Simulation summary

Calculations on the (100) Ta4Nb5 surface (#139) (9.8 Å thin film) with DFT (PBEsol) yield an E_vac − EF of 3.73 eV.
Calculations on Ge substituting for Bi in Ba2SrNBi (P2/m) (1 in 6) with DFT (PBEsol) (remark: doubtful) yield a total magnetization of the cell of 0.241 μ_B and a maximum site-projected spin moment of 0.109 μ_B.
Calculations on a (010)-oriented film of Hf2NiGeSi (thickness ≈ 8 Å, indices referred to the ordered cell) with hybrid DFT (HSE06) (remark: doubtful: this k-mesh is coarse for a metal) yield an E_vac − EF of 4.41 eV.
With DFT (r2SCAN), we obtain for Zr3Nb2MoN6 (P-6m2) a N(E) within ~0.4 eV of EF of 0.430 states/eV per atom.
Calculations on a neutral Y vacancy in YInSe3 (R3c) (30-atom cell) with DFT (r2SCAN) (remark: doubtful) yield a theoretical widest band gap in the vicinity of the Fermi level of 0.651 eV.
With hybrid DFT (HSE06), we obtain for Ca_{V} in wakefieldite (yttrium orthovanadate) (1 out of 6) a theoretical ε(lowest unoccupied) − ε(highest occupied) of 1.835 eV, a total magnetization of the cell of 1 μ_B and a maximum site-projected spin moment of 0.680 μ_B.
With BLYP, we obtain for V2FeS4 (#12) (remark: doubtful) a mixing energy relative to V3S4 and Fe3S4 in the C2/m structure of -9.167 meV/atom.
With r2SCAN+rVV10, we obtain for Zr substituting for Nb in CaNb2Ru3 (P4/mmm) (1 in 8) a substitution energy of -0.72 eV.